Calculated properties

| Crystal | Case | Method | Remark | Result |
|---|---|---|---|---|
| V_O with added N near the a-HfO2/a-InGaZn4O7 interface | 6.7 Å into the amorphous InGaZn4O7 from interface 1 | r²SCAN | one site in one model; a lower structure may be missing; the defect moves or rebonds away from this site; includes a wider rearrangement of the stack; not checked against measurements | binding energy (positive if bound) relative to a free N atom (charge +2 before and after) 1.58 eV; binding energy (positive if bound) relative to a free N atom (Fermi level at mid-gap of amorphous InGaZn4O7) 1.58 eV |
| V_O with added N near the a-HfO2/a-SiO2 interface | 2.0 Å into the amorphous HfO2 from interface 1 | HSE | one site in one model; the defect moves or rebonds away from this site; a lower structure may be missing; the passivant doesn't stay bonded at the defect; an unsure charge correction; not checked against measurements | binding energy (positive if bound) relative to a free N atom (Fermi level at the VBM of amorphous HfO2) 5.00 eV |
| V_O+N near the a-Al2O3/ZnO(11-20) interface | 0.5 Å into the ZnO from interface 1 | HSE | one site in one model; the defect moves or rebonds away from this site; an unsure charge correction; its depth differs with its charge; not checked against measurements | binding energy (positive if bound) relative to a free N atom (Fermi level at the VBM of ZnO) 5.30 eV |
| V_O with added N near the a-Al2O3/a-InGa3Zn2O8 interface | 5.2 Å into the amorphous Al2O3 from interface 1 | r²SCAN | one site in one model; a lower structure may be missing; includes a wider rearrangement of the stack; not checked against measurements | binding energy (positive if bound) relative to a free N atom (charge +2 before and after) 2.30 eV |